Q: What does HSE06 hybrid DFT give for PtRb$_2$Se$_2$ (space group Immm) (+3.6% (100) biaxial strain)?
A: The volume is 31.6 Å³ per atom.